DFT results

Compound; Symmetry; Case; Theory; Vacuum work function [eV]; measured
Th; Fm-3m; (110) surface; DFT (r2SCAN); 3.08; Th (Fm-3m): work function = 3.4 eV (Richardson-Dushman fit, thermionic emission)
Ga4GdNa (0001) surface; P-6m2, hexagonal; -; DFT (r2SCAN); 2.44; -